Simulation summary

AlGe₂Pd₇ (space group I4/mmm), neutral missing palladium atom (11-fold site), 30 atoms/cell; PBEsol; N(E) within ~0.4 eV of EF 0.316 states/eV per atom
PSb₂Y₃ (space group C2/m); HSE06; N(E) within ~0.4 eV of EF 0.117 states/eV per atom
AlB2-type Si₂Y, substitutional gadolinium on the yttrium site, substitution level 1/8; r2SCAN; N(E) within ~0.4 eV of EF 0.511 states/eV per atom; near-EF spin polarization -0.07 %; total spin moment ms of the cell 7.014 μ_B; highest spin magnetic moment among all atomic sites 6.806 μ_B
ScAu4Zn2Al (space group R-3m), neutral Au-on-Sc antisite, 32-atom cell; PBEsol; N(E) within ~0.4 eV of EF 0.343 states/eV per atom